| formula | space group | case | method | electron binding energy with the valence band edge E_v taken as zero [eV] |
|---|---|---|---|---|
| ordered Ga₀.₅Al₀.₅Sb | P-4m2 | aluminum 2p3/2 core state | HSE06 | 73.00 |
| 15R-SiC | - | carbon 1s core state | HSE06 | 280.84 |